Relaxed structures from a DFT study of these cases:
- F on N's site with added H near the interface of Al2O3 on GaN(0001)
- F on N's site near the interface of Al2O3 on GaN(0001)

They can include metastable forms and reference structures, such as a clean host or a free molecule. Learned potentials proposed many of the starting structures, and made any amorphous part.

A periodic cell (Al52FGa75H5N74O79, charge +1), relaxed in r2SCAN:
286
Lattice="11.4785 0 0 -0.4415 11.47 0 -0.3313 -0.3754 23.6772" pbc="T T T"
N 7.863 5.496 0.034
N 0.798 10.089 0.031
N 8.744 2.454 0.102
N 2.532 4.002 0.075
N 10.956 4.786 0.121
N 6.967 8.553 0.149
N 6.547 0.169 0.227
N 0.337 1.683 0.17
N 4.757 6.265 0.151
N 1.688 7.061 0.249
N 3.912 9.364 0.18
N 10.045 7.834 0.286
N 9.159 10.888 0.282
Ga 5.167 1.479 0.658
Ga 2.162 2.179 0.666
Ga 10.479 3.003 0.748
Ga 7.363 3.735 0.662
Ga 4.331 4.466 0.718
Ga 2.551 10.621 0.732
Ga 8.305 0.732 0.845
Ga 1.229 5.24 0.786
Ga 9.575 6.007 0.788
Ga 6.559 6.749 0.762
Ga 3.493 7.572 0.795
Ga 0.341 8.361 0.815
Ga 5.674 9.826 0.82
Ga 10.97 11.336 0.788
Ga 8.686 9.085 0.879
N 2.118 2.172 2.636
N 5.195 1.436 2.654
N 10.51 2.966 2.706
N 7.413 3.725 2.669
N 4.342 4.487 2.679
N 1.24 5.257 2.748
N 9.611 6.02 2.744
N 6.534 6.786 2.728
N 3.451 7.561 2.737
N 2.548 10.61 2.702
N 10.958 11.376 2.735
N 8.295 0.692 2.776
N 0.351 8.337 2.754
N 8.726 9.091 2.805
N 5.654 9.852 2.76
Ga 3.445 0.921 3.322
Ga 0.361 1.696 3.344
Ga 5.661 3.205 3.314
Ga 2.594 3.935 3.264
Ga 10.925 4.743 3.339
Ga 4.768 6.268 3.342
Ga 1.684 7.071 3.337
Ga 6.517 0.181 3.36
Ga 8.738 2.481 3.366
Ga 7.84 5.497 3.351
Ga 10.059 7.805 3.38
Ga 6.961 8.566 3.398
Ga 3.878 9.351 3.364
Ga 0.799 10.117 3.39
Ga 9.184 10.883 3.391
N 2.605 3.921 5.212
N 6.53 0.172 5.314
N 3.44 0.914 5.29
N 0.355 1.7 5.315
N 8.767 2.472 5.333
N 5.67 3.207 5.281
N 10.947 4.754 5.327
N 7.85 5.514 5.309
N 4.752 6.279 5.308
N 1.664 7.053 5.306
N 10.061 7.807 5.337
N 6.968 8.581 5.345
N 3.868 9.335 5.325
N 0.784 10.105 5.34
N 9.191 10.88 5.343
Ga 1.284 5.222 5.619
Ga 5.2 1.435 5.937
Ga 2.123 2.177 5.939
Ga 7.425 3.733 5.946
Ga 4.345 4.478 5.898
Ga 6.525 6.792 5.944
Ga 11.392 -0.079 5.986
Ga 8.298 0.681 5.958
Ga 10.529 2.975 5.989
Ga 9.605 6.032 5.963
Ga 3.424 7.551 5.954
Ga 0.335 8.324 5.974
Ga 8.742 9.095 5.971
Ga 5.636 9.862 5.953
Ga 2.549 10.614 5.963
F 1.76 5.011 7.482
N -0.086 -0.055 7.947
N 8.3 0.682 7.914
N 5.183 1.438 7.889
N 2.116 2.158 7.914
N 7.447 3.738 7.902
N 4.397 4.481 7.854
N 9.522 6.058 7.913
N 6.494 6.826 7.891
N 3.356 7.537 7.918
N 0.305 8.365 7.93
N 8.746 9.107 7.924
N 5.616 9.874 7.903
N 2.528 10.606 7.917
N 10.559 3.028 7.967
Ga 5.699 3.202 8.508
Ga 4.739 6.292 8.498
Ga 6.964 8.62 8.52
Ga 3.857 9.348 8.545
Ga 6.517 0.192 8.556
Ga 3.445 0.882 8.581
Ga 0.354 1.697 8.647
Ga 8.756 2.453 8.554
Ga 2.792 3.79 8.578
Ga 7.777 5.544 8.565
Ga 10.033 7.809 8.597
Ga 0.769 10.128 8.615
Ga 9.189 10.889 8.584
Ga 10.704 4.803 8.73
H 0.492 5.884 8.742
Ga 1.614 7.208 8.696
N 5.621 3.254 10.433
N 4.762 6.327 10.418
N 6.478 0.25 10.501
N 3.392 0.931 10.534
N 8.731 2.447 10.489
N 2.575 3.994 10.471
N 7.79 5.54 10.529
N 6.977 8.67 10.451
N 3.845 9.378 10.482
N 9.209 10.889 10.53
N 0.336 1.642 10.636
N 1.697 7.06 10.636
N 10.058 7.752 10.552
N 0.79 10.027 10.577
N 10.81 4.726 10.666
Ga 1.184 5.232 11.013
Ga 7.386 3.721 11.063
Ga 4.379 4.569 11.084
Ga 6.494 6.879 11.086
Ga 3.495 7.603 11.126
Ga 8.758 9.115 11.106
Ga 5.624 9.928 11.074
Ga 8.266 0.663 11.188
Ga 5.142 1.52 11.178
Ga 2.111 2.208 11.215
Ga 10.451 2.9 11.205
Ga 2.529 10.614 11.214
Ga 9.493 6.038 11.331
Ga 0.311 8.262 11.302
Ga -0.523 11.271 11.312
H 8.295 0.605 12.72
O 1.118 5.03 12.842
O 6.574 7.403 12.844
O 4.775 1.95 12.945
O 7.314 3.369 12.88
O 4.769 4.785 12.916
O 3.884 7.518 12.914
O 9.067 8.965 12.931
O 5.32 10.01 12.884
O 1.841 2.468 13.039
O 10.392 2.98 13.123
O -0.255 10.703 13.098
O 2.546 10.835 13.088
O 9.005 6.139 13.164
O 0.209 7.851 13.185
Al 8.127 7.686 13.688
Al 5.603 3.312 13.756
Al 0.509 3.598 13.81
Al 5.291 8.4 13.828
Al 8.712 2.906 13.917
Al 4.032 6.071 13.935
Al 0.843 6.379 13.952
Al 4.15 10.912 13.954
Al 10.558 9.201 14.098
Al 1.127 11.135 14.313
Al 2.855 2.401 14.521
O 8.65 1.328 14.76
O -0.287 5.23 14.829
O 2.432 6.198 14.769
Al 9.334 5.746 14.941
O 6.959 8.634 14.869
O 5.538 0.484 15.013
O 4.126 3.606 14.995
O 4.244 9.435 14.984
O 5.083 6.864 15.077
O 9.642 7.636 15.114
O 3.057 0.737 15.203
O 0.422 0.786 15.178
O 6.661 2.982 15.227
O 8.974 4.027 15.201
O 0.705 9.623 15.236
O 9.436 10.253 15.229
Al 10.147 0.51 15.375
O 1.374 3.143 15.359
Al 7.026 1.175 15.603
O 7.525 5.952 15.668
Al 7.955 9.651 15.961
Al 6.498 7.327 16.145
Al 7.456 4.229 16.302
Al 4.504 0.848 16.506
Al 2.425 6.504 16.516
Al 0.63 1.984 16.639
Al -0.154 5.081 16.639
O 7.248 11.103 16.573
Al 4.339 3.97 16.729
Al 4.07 9.171 16.675
O 10.329 1.459 16.841
O 0.741 6.527 16.882
O 2.591 8.226 16.852
Al 0.973 9.093 16.895
O 9.732 5.835 16.962
Al 9.616 7.62 17.038
O 7.965 8.279 17.096
O 6.146 1.455 17.215
O 3.806 2.373 17.272
O 5.916 4.53 17.371
O 3.222 5.219 17.418
O 5.326 8.065 17.36
O 10.762 8.914 17.442
O 0.007 3.57 17.508
O 3.978 10.766 17.468
O 8.502 3.829 17.781
Al 9.554 2.466 18.032
Al 7.14 0.383 18.093
O 1.514 1.4 18.119
O 1.554 9.859 18.474
Al 9.058 5.367 18.703
O 8.493 1.198 18.765
Al 3.29 2.322 18.962
O 9.694 7.226 19.008
Al 5.071 7.684 19.074
Al 10.271 9.318 19.123
Al 1.533 -0.017 19.206
Al 5.888 4.64 19.202
O 5.905 10.803 19.26
O -0.629 11.032 19.31
Al 0.31 3.477 19.386
O 2.133 3.681 19.355
Al 2.923 5.326 19.375
O 4.644 6.016 19.428
O 3.746 8.82 19.43
O 8.681 10.132 19.359
Al 4.093 10.661 19.366
O 10.564 2.205 19.502
O 10.706 4.966 19.453
O 1.67 6.648 19.452
O 3.393 0.609 19.604
Al 1.942 8.452 19.649
Al 9.863 0.509 19.681
O 4.802 3.271 19.663
O 7.531 5.215 19.705
Al -0.196 6.673 19.819
O 6.503 8.098 19.938
Al 7.112 9.693 19.867
O 0.113 8.509 20.081
O 1.581 -0.278 21.137
O 6.734 2.082 21.329
O 0.534 3.624 21.313
O 3.038 5.143 21.301
O 3.983 10.627 21.324
O 9.328 0.633 21.414
Al 5.241 2.934 21.54
O 5.805 4.767 21.523
O 2.04 8.651 21.472
O 3.406 2.288 21.554
O 8.961 3.859 21.578
Al 7.601 5.132 21.642
O 10.787 6.323 21.561
O 7.24 9.762 21.639
Al 3.168 0.459 21.667
O 8.021 6.92 21.726
O 4.833 7.646 21.737
O 10.026 9.266 21.739
Al 0.477 9.594 21.759
Al 8.347 2.133 21.888
Al 2.235 3.645 21.856
Al 10.607 4.522 21.91
Al 6.634 8.071 21.884
Al 4.481 5.899 21.963
Al 3.668 9.007 22.001
Al 9.628 7.53 22.136
Al 8.765 10.481 22.139
H -0.026 1.281 22.826
H 6.254 -0.24 22.883
H 1.351 6.71 22.905
N 3.101 0.503 23.641
N 5.272 2.857 23.636

A periodic cell (Al52FGa75H5N74O79, charge +3), relaxed in r2SCAN:
286
Lattice="11.4785 0 0 -0.4415 11.47 0 -0.3313 -0.3754 23.6772" pbc="T T T"
N 7.856 5.496 0.04
N 0.795 10.085 0.034
N 8.736 2.455 0.105
N 2.526 4.005 0.077
N 10.949 4.786 0.125
N 6.541 0.169 0.224
N 0.336 1.684 0.179
N 4.752 6.264 0.162
N 6.964 8.553 0.152
N 3.907 9.363 0.179
N 1.683 7.061 0.258
N 10.04 7.833 0.294
N 9.154 10.889 0.282
Ga 5.165 1.48 0.643
Ga 2.16 2.187 0.662
Ga 10.471 3.003 0.734
Ga 7.355 3.736 0.652
Ga 4.323 4.466 0.715
Ga 2.546 10.619 0.718
Ga 8.3 0.73 0.832
Ga 1.222 5.24 0.775
Ga 9.567 6.007 0.779
Ga 6.557 6.751 0.755
Ga 3.49 7.574 0.788
Ga 0.336 8.36 0.809
Ga 5.671 9.827 0.806
Ga 10.965 11.332 0.774
Ga 8.681 9.086 0.872
N 5.195 1.439 2.653
N 2.115 2.187 2.66
N 10.499 2.961 2.705
N 7.403 3.727 2.673
N 4.327 4.49 2.697
N 9.606 6.018 2.747
N 6.534 6.787 2.729
N 3.449 7.564 2.742
N 2.542 10.61 2.7
N 10.954 11.37 2.731
N 8.291 0.688 2.772
N 1.228 5.263 2.764
N 0.349 8.336 2.76
N 8.726 9.089 2.806
N 5.653 9.854 2.756
Ga 6.514 0.18 3.342
Ga 3.45 0.918 3.287
Ga 0.347 1.687 3.314
Ga 8.723 2.476 3.344
Ga 5.653 3.208 3.302
Ga 2.58 3.958 3.263
Ga 10.91 4.737 3.315
Ga 7.836 5.497 3.339
Ga 4.772 6.274 3.327
Ga 1.685 7.079 3.322
Ga 3.879 9.357 3.344
Ga 10.055 7.804 3.366
Ga 6.96 8.568 3.384
Ga 0.795 10.115 3.377
Ga 9.18 10.88 3.376
N 6.524 0.177 5.309
N 3.448 0.91 5.279
N 0.353 1.685 5.303
N 8.746 2.461 5.321
N 5.651 3.219 5.287
N 2.572 3.967 5.283
N 10.932 4.731 5.334
N 7.855 5.512 5.31
N 4.765 6.287 5.302
N 1.674 7.057 5.325
N 10.067 7.798 5.337
N 6.971 8.585 5.339
N 3.871 9.347 5.315
N 0.784 10.099 5.342
N 9.191 10.874 5.341
Ga 1.236 5.257 5.585
Ga 2.136 2.163 5.811
Ga 8.292 0.668 5.938
Ga 5.203 1.442 5.913
Ga 10.501 2.938 5.947
Ga 7.417 3.734 5.928
Ga 4.344 4.503 5.889
Ga 9.606 6.026 5.945
Ga 6.539 6.797 5.928
Ga 3.452 7.563 5.922
Ga 5.643 9.864 5.933
Ga 2.547 10.609 5.938
Ga 11.389 -0.094 5.972
Ga 0.334 8.321 5.964
Ga 8.746 9.086 5.957
H 1.172 2.994 7.549
N -0.089 -0.111 7.946
N 8.29 0.657 7.903
N 5.152 1.465 7.88
N 1.938 2.378 7.863
N 10.535 2.933 7.946
N 7.433 3.74 7.892
N 4.347 4.53 7.851
N 9.609 6.019 7.912
N 6.54 6.822 7.883
N 3.429 7.566 7.888
N 0.339 8.299 7.932
N 8.768 9.073 7.917
N 5.632 9.883 7.89
N 2.513 10.624 7.906
F 1.271 5.268 8.048
Ga 8.706 2.418 8.548
Ga 5.68 3.232 8.505
Ga 4.791 6.321 8.506
Ga 6.98 8.62 8.519
Ga 3.89 9.366 8.536
Ga 6.52 0.191 8.55
Ga 3.53 0.802 8.63
Ga 7.808 5.541 8.566
Ga 10.054 7.787 8.611
Ga 0.766 10.091 8.629
Ga 9.171 10.849 8.587
Ga 2.814 3.889 8.681
Ga 10.627 4.667 8.708
Ga 1.732 7.274 8.67
Ga 0.239 1.577 8.752
N 5.631 3.262 10.42
N 4.783 6.325 10.418
N 6.981 8.675 10.445
N 6.476 0.254 10.487
N 3.382 0.936 10.521
N 8.744 2.448 10.478
N 2.612 3.981 10.54
N 7.816 5.537 10.522
N 3.844 9.38 10.467
N 9.211 10.882 10.528
N 10.867 4.73 10.585
N 1.698 7.03 10.565
N 10.066 7.747 10.551
N 0.79 10.009 10.58
N 0.335 1.62 10.679
Ga 1.216 5.223 11.031
Ga 7.398 3.721 11.065
Ga 4.42 4.574 11.126
Ga 6.517 6.884 11.097
Ga 3.511 7.599 11.12
Ga 8.759 9.109 11.121
Ga 5.629 9.93 11.082
Ga 8.269 0.66 11.193
Ga 5.161 1.528 11.177
Ga 10.455 2.904 11.224
Ga 2.524 10.594 11.23
Ga 2.116 2.199 11.258
Ga 9.513 6.042 11.334
Ga 0.317 8.24 11.304
Ga -0.531 11.238 11.352
H 8.289 0.592 12.722
O 1.092 5.043 12.838
O 6.59 7.411 12.845
O 4.772 1.952 12.92
O 7.311 3.356 12.866
O 4.801 4.793 12.936
O 3.89 7.525 12.9
O 9.081 8.958 12.932
O 5.31 10.028 12.879
O 1.832 2.472 13.055
O 10.383 3.014 13.111
O -0.249 10.695 13.116
O 2.541 10.837 13.077
O 9.031 6.129 13.155
O 0.231 7.84 13.166
Al 8.142 7.682 13.707
Al 5.604 3.295 13.771
Al 0.498 3.617 13.838
Al 5.304 8.424 13.839
Al 8.693 2.912 13.935
Al 4.056 6.088 13.935
Al 0.855 6.386 13.977
Al 4.138 10.938 13.97
Al 10.563 9.195 14.125
Al 1.131 11.117 14.347
Al 2.842 2.387 14.545
O 8.664 1.32 14.746
O -0.266 5.218 14.841
O 2.457 6.182 14.755
O 6.967 8.649 14.864
O 5.551 0.508 15.006
O 4.138 3.571 14.994
Al 9.351 5.745 14.954
O 4.254 9.456 14.984
O 5.093 6.89 15.072
O 9.647 7.638 15.104
O 3.078 0.706 15.18
O 0.438 0.771 15.215
O 6.696 2.983 15.211
O 8.982 4.035 15.204
O 0.701 9.583 15.232
O 9.441 10.261 15.235
Al 10.158 0.517 15.396
O 1.379 3.135 15.362
Al 7.045 1.174 15.609
O 7.536 5.966 15.656
Al 7.959 9.663 15.966
Al 6.508 7.341 16.152
Al 7.457 4.242 16.3
Al 4.524 0.854 16.514
Al 2.458 6.52 16.499
O 7.254 11.114 16.58
Al 0.632 2.011 16.666
Al 4.328 3.964 16.73
Al -0.121 5.129 16.659
Al 4.089 9.188 16.679
O 10.325 1.523 16.831
O 0.748 6.627 16.792
O 2.63 8.23 16.846
Al 0.966 9.012 16.89
O 9.75 5.843 16.959
Al 9.605 7.624 17.055
O 7.961 8.285 17.092
O 6.157 1.471 17.212
O 3.797 2.365 17.266
O 5.909 4.534 17.353
O 3.199 5.21 17.407
O 5.337 8.076 17.363
O 10.744 8.919 17.441
O 0.079 3.624 17.519
O 3.994 10.778 17.475
O 8.497 3.848 17.78
Al 9.516 2.468 18.048
Al 7.13 0.385 18.101
O 1.521 1.413 18.137
O 1.544 9.836 18.462
Al 9.054 5.374 18.714
O 8.485 1.194 18.776
Al 3.271 2.313 18.957
O 9.683 7.218 19.008
Al 5.069 7.685 19.075
Al 10.276 9.339 19.119
Al 1.539 -0.03 19.196
Al 5.879 4.641 19.188
O 5.906 10.803 19.268
O -0.628 11.047 19.3
Al 0.31 3.485 19.39
O 2.138 3.681 19.386
Al 2.915 5.33 19.379
O 4.635 6.016 19.415
O 1.648 6.647 19.427
O 3.744 8.821 19.441
O 8.685 10.138 19.374
Al 4.097 10.66 19.378
O 10.555 2.221 19.49
O 10.695 4.969 19.471
O 3.39 0.602 19.608
Al 1.937 8.45 19.649
Al 9.866 0.519 19.689
O 4.799 3.268 19.654
O 7.518 5.215 19.705
Al -0.211 6.68 19.835
O 6.502 8.098 19.941
Al 7.114 9.693 19.871
O 0.102 8.514 20.085
O 1.579 -0.289 21.137
O 6.724 2.076 21.337
O 0.524 3.619 21.321
O 3.027 5.159 21.308
O 3.98 10.626 21.334
O 9.332 0.641 21.421
Al 5.233 2.934 21.523
O 5.795 4.764 21.53
O 2.033 8.636 21.474
O 3.406 2.288 21.561
O 8.951 3.86 21.583
Al 7.59 5.131 21.633
O 10.785 6.327 21.575
O 7.237 9.762 21.644
Al 3.162 0.458 21.66
O 8.017 6.917 21.732
O 4.832 7.641 21.744
Al 2.231 3.647 21.84
O 10.024 9.266 21.753
Al 0.472 9.587 21.755
Al 8.34 2.134 21.885
Al 10.598 4.524 21.902
Al 6.631 8.07 21.88
Al 4.476 5.898 21.969
Al 3.663 9.001 21.992
Al 9.62 7.532 22.14
Al 8.762 10.482 22.134
H -0.021 1.284 22.834
H 6.248 -0.239 22.879
H 1.347 6.708 22.913
N 3.094 0.506 23.648
N 5.265 2.86 23.647

A periodic cell (Al52FGa75H5N74O79, net moment 1 μB), relaxed in r2SCAN:
286
Lattice="11.4785 0 0 -0.4415 11.47 0 -0.3313 -0.3754 23.6772" pbc="T T T"
N 2.535 3.999 0.049
N 7.854 5.5 0
N 0.802 10.078 0.011
N 0.34 1.672 0.132
N 8.733 2.449 0.071
N 10.952 4.788 0.091
N 4.757 6.264 0.134
N 6.967 8.552 0.14
N 6.536 0.159 0.202
N 1.692 7.065 0.222
N 3.914 9.36 0.175
N 9.158 10.877 0.249
N 10.048 7.84 0.261
Ga 2.169 2.174 0.631
Ga 7.352 3.739 0.628
Ga 5.167 1.475 0.652
Ga 10.478 2.995 0.701
Ga 4.33 4.466 0.704
Ga 1.234 5.242 0.747
Ga 2.551 10.615 0.729
Ga 8.298 0.714 0.801
Ga 9.565 6.015 0.751
Ga 6.556 6.749 0.756
Ga 3.492 7.567 0.791
Ga 0.343 8.354 0.807
Ga 5.673 9.821 0.821
Ga 10.967 11.32 0.754
Ga 8.687 9.081 0.871
N 5.198 1.432 2.645
N 2.138 2.166 2.587
N 7.391 3.74 2.618
N 8.284 0.661 2.724
N 10.505 2.949 2.656
N 4.343 4.487 2.659
N 1.25 5.255 2.696
N 9.59 6.032 2.692
N 6.529 6.784 2.718
N 3.448 7.554 2.729
N 0.351 8.326 2.743
N 2.545 10.603 2.696
N 10.955 11.347 2.691
N 8.725 9.086 2.796
N 5.648 9.844 2.758
Ga 2.595 3.929 3.236
Ga 10.92 4.761 3.24
Ga 3.446 0.915 3.322
Ga 0.387 1.665 3.257
Ga 8.695 2.465 3.26
Ga 5.656 3.206 3.311
Ga 7.84 5.496 3.342
Ga 4.766 6.265 3.346
Ga 1.682 7.059 3.337
Ga 6.516 0.172 3.359
Ga 10.057 7.798 3.381
Ga 6.96 8.561 3.401
Ga 3.873 9.34 3.373
Ga 0.796 10.105 3.394
Ga 9.184 10.88 3.379
N 0.401 1.65 5.2
N 8.676 2.443 5.195
N 2.605 3.911 5.175
N 10.924 4.773 5.184
N 6.529 0.159 5.313
N 3.443 0.909 5.286
N 5.663 3.211 5.277
N 7.858 5.511 5.301
N 4.752 6.275 5.306
N 1.656 7.029 5.305
N 10.06 7.801 5.333
N 6.968 8.575 5.343
N 3.859 9.318 5.329
N 0.782 10.092 5.34
N 9.194 10.884 5.332
Ga 1.252 5.192 5.578
Ga 10.485 2.927 5.651
Ga 5.201 1.433 5.937
Ga 2.115 2.174 5.942
Ga 7.43 3.728 5.937
Ga 4.328 4.475 5.893
Ga -0.08 -0.072 5.989
Ga 8.3 0.688 5.953
Ga 9.625 6.012 5.971
Ga 6.53 6.783 5.953
Ga 3.408 7.531 5.984
Ga 0.336 8.311 6.001
Ga 8.745 9.095 5.97
Ga 5.628 9.85 5.96
Ga 2.547 10.606 5.971
F 1.413 4.614 7.388
H 10.723 3.189 7.451
N 8.324 0.727 7.915
N 5.199 1.444 7.889
N 2.135 2.115 7.93
N 7.46 3.741 7.899
N 4.337 4.483 7.853
N 9.594 6.057 7.927
N 6.511 6.809 7.9
N 3.31 7.497 7.936
N 0.31 8.369 7.946
N 8.74 9.132 7.921
N 5.607 9.869 7.907
N 2.538 10.597 7.921
N -0.071 -0.036 7.958
Ga 6.535 0.198 8.549
N 10.642 3.137 8.495
Ga 5.69 3.221 8.502
Ga 4.727 6.294 8.501
Ga 6.963 8.618 8.516
Ga 3.829 9.304 8.548
Ga 3.467 0.869 8.589
Ga 8.777 2.495 8.634
Ga 2.727 3.796 8.598
Ga 7.845 5.541 8.572
Ga 10.036 7.84 8.594
Ga 0.784 10.106 8.624
Ga 9.2 10.914 8.587
Ga 1.475 6.973 8.709
Ga 0.414 1.665 8.76
Ga 11.026 5.079 8.853
N 5.64 3.271 10.431
N 4.768 6.333 10.424
N 6.985 8.679 10.448
N 6.497 0.253 10.494
N 3.417 0.932 10.548
N 2.59 3.98 10.513
N 7.811 5.555 10.54
N 3.855 9.384 10.487
N 9.22 10.91 10.538
N 8.725 2.453 10.567
N 10.06 7.784 10.561
N 0.797 10.044 10.593
N 0.369 1.632 10.735
N 1.706 7.09 10.705
N 10.844 4.813 10.809
Ga 7.394 3.745 11.091
Ga 4.388 4.574 11.089
Ga 1.233 5.262 11.072
Ga 6.501 6.888 11.074
Ga 3.492 7.612 11.127
Ga 8.764 9.136 11.105
Ga 5.63 9.934 11.061
Ga 8.271 0.666 11.22
Ga 5.17 1.528 11.168
Ga 10.476 2.953 11.196
Ga 2.539 10.618 11.219
Ga 2.146 2.203 11.272
Ga 0.324 8.276 11.312
Ga -0.513 11.278 11.342
Ga 9.503 6.075 11.367
H 8.258 0.534 12.749
O 6.57 7.419 12.837
O 4.836 1.939 12.94
O 7.322 3.409 12.915
O 4.767 4.788 12.93
O 1.214 5.024 12.911
O 3.887 7.518 12.923
O 9.063 8.985 12.94
O 5.331 10.009 12.88
O 1.861 2.461 13.099
O 10.41 2.992 13.148
O -0.251 10.7 13.124
O 2.556 10.861 13.105
O 8.976 6.165 13.195
O 0.197 7.861 13.217
Al 8.114 7.711 13.682
Al 5.607 3.321 13.759
Al 0.52 3.607 13.821
Al 5.286 8.394 13.819
Al 8.736 2.93 13.918
Al 4.022 6.074 13.946
Al 4.173 10.909 13.939
Al 0.857 6.393 13.964
Al 10.558 9.205 14.105
Al 1.132 11.159 14.321
Al 2.826 2.427 14.598
O 8.644 1.352 14.767
O -0.299 5.262 14.832
O 2.434 6.236 14.809
O 6.958 8.639 14.876
O 5.525 0.484 15.023
O 4.116 3.62 15.011
Al 9.323 5.769 14.951
O 4.242 9.434 14.98
O 5.091 6.864 15.077
O 9.644 7.656 15.138
O 0.41 0.812 15.175
O 8.976 4.041 15.219
O 9.437 10.262 15.239
O 3.03 0.763 15.252
O 6.64 2.994 15.254
O 0.72 9.658 15.26
Al 10.137 0.518 15.37
O 1.345 3.177 15.41
Al 7.014 1.19 15.604
O 7.525 5.958 15.696
Al 7.956 9.658 15.966
Al 6.495 7.333 16.146
Al 7.456 4.235 16.315
Al 4.492 0.846 16.51
Al -0.172 5.054 16.632
Al 2.411 6.498 16.552
O 7.243 11.113 16.569
Al 0.607 1.973 16.652
Al 4.355 3.974 16.742
Al 4.059 9.164 16.667
O 10.319 1.421 16.864
O 2.571 8.226 16.877
Al 0.98 9.144 16.912
O 9.728 5.843 16.979
O 0.745 6.458 16.961
Al 9.618 7.631 17.042
O 7.965 8.295 17.111
O 6.131 1.453 17.222
O 3.801 2.381 17.279
O 5.923 4.536 17.392
O 3.242 5.223 17.438
O 5.318 8.066 17.357
O -0.061 3.544 17.522
O 10.778 8.912 17.455
O 3.97 10.758 17.463
O 8.5 3.83 17.792
Al 9.567 2.475 18.033
Al 7.139 0.389 18.09
O 1.501 1.407 18.133
O 1.567 9.88 18.49
Al 9.059 5.372 18.704
O 8.486 1.209 18.767
Al 3.286 2.327 18.966
O 9.702 7.24 19.021
Al 5.071 7.684 19.069
Al 10.268 9.306 19.137
Al 1.527 -0.009 19.221
Al 5.889 4.648 19.218
O 5.903 10.8 19.248
O 2.122 3.684 19.347
O 8.678 10.135 19.346
O -0.631 11.024 19.319
Al 0.302 3.468 19.391
Al 2.93 5.322 19.374
O 4.647 6.023 19.443
O 3.751 8.82 19.426
Al 4.09 10.66 19.354
O 10.56 2.197 19.516
O 10.7 4.963 19.469
O 1.687 6.649 19.469
O 3.396 0.611 19.598
Al 1.955 8.453 19.647
Al 9.856 0.504 19.667
O 4.79 3.281 19.661
O 7.534 5.229 19.704
Al -0.18 6.673 19.807
Al 7.11 9.687 19.847
O 6.508 8.092 19.926
O 0.132 8.509 20.076
O 1.583 -0.274 21.136
O 6.726 2.082 21.302
O 0.533 3.619 21.305
O 3.042 5.136 21.293
O 3.989 10.626 21.314
O 9.318 0.629 21.398
O 3.398 2.283 21.534
Al 5.234 2.932 21.532
O 5.806 4.766 21.501
O 2.052 8.656 21.466
O 8.956 3.859 21.558
Al 7.602 5.138 21.633
O 10.799 6.33 21.551
O 7.234 9.761 21.619
Al 3.175 0.455 21.659
O 8.027 6.927 21.712
O 4.838 7.649 21.729
O 10.026 9.268 21.702
Al 0.485 9.59 21.747
Al 2.235 3.641 21.841
Al 8.34 2.131 21.859
Al 10.603 4.528 21.88
Al 4.483 5.901 21.947
Al 6.637 8.072 21.877
Al 3.676 9.009 22
Al 9.634 7.535 22.114
Al 8.761 10.475 22.112
H -0.017 1.264 22.788
H 6.225 -0.257 22.858
H 1.359 6.73 22.879
N 3.107 0.493 23.623
N 5.264 2.852 23.609
